r²SCAN ΔSCF on r²SCAN+rVV10 geometries run on hydroxylated monoclinic HfO2(-111) slab carrying 2.3 terminal OH groups, 2.3 bridging OH groups and 2.3 H2O molecules per square nanometer of surface, surface O atom (bonded to Hf, and to Si of the adsorbate; accepting an H bond from O; 0.3 Å below the adsorbate-free surface's top heavy atom) beside the adsorbed product of the step O-H* + SiH(NMe2)3 → O-SiH(NMe2)2* + HNMe2, coverage = 0.76/nm2 (remark: its lab check passed, but had no case like this; the product may have lower forms) finished: BE(O 1s) relative to E_vac of the surface prior to adsorption (single-line experimental calibration) = 535.47 eV, O 1s binding energy shift relative to the substrate peak = 0.73 eV, initial-state contribution to the O 1s core-level shift relative to the substrate peak = 0.12 eV, O 1s final-state shift vs. the substrate line = 0.61 eV
HSE06 ΔSCF on r²SCAN+rVV10 geometries run on hydroxyl-covered α-Al2O3(0001) bearing 5.1 bridging and 5.1 terminal OH per nm², surface O atom (bonded to 2 H and Al; donating an H bond to O; 0.3 Å below the adsorbate-free surface's top heavy atom) beside intact adsorbed MeOH, coverage = 0.73/nm2 (remark: a bond of the surface opens) finished: BE(O 1s) relative to E_vac of the surface prior to adsorption (single-line experimental calibration) = 539.79 eV, O 1s binding energy shift relative to the substrate peak = 3.30 eV
PBEsol ΔSCF on r²SCAN+rVV10 geometries run on chlorinated rutile TiO2(110), with 2.6 terminal Cl and 2.6 bridging Cl per nm², O atom (bonded to Ru; one of 2 alike) of intact adsorbed RuO4, coverage 0.87 per nm² (remark: its lab check passed, but had no case like this; less sure, as electrons probably drifted into a level that the hole pulls down) finished: BE(O 1s) relative to E_vac of the surface prior to adsorption (single-line experimental calibration) = 537.95 eV, O 1s binding energy shift relative to the substrate peak = 1.42 eV
r²SCAN ΔSCF on r²SCAN+rVV10 geometries run on amorphous Ta2O5 with 4.7 OH per nm², O atom (bonded to H and C, and to Ta of the surface) of intact adsorbed EtOH, coverage 0.79 per nm² (remark: its lab check passed, but had no case like this; one small patch, and a learned potential made the glass; the surface is metastable, as it has a lower form) finished: BE(O 1s) relative to E_vac of the surface prior to adsorption (single-line experimental calibration) = 538.42 eV, O 1s binding energy shift relative to the substrate peak = 3.19 eV, initial-state contribution to the O 1s core-level shift relative to the substrate peak = 1.69 eV, O 1s final-state shift vs. the substrate line = 1.50 eV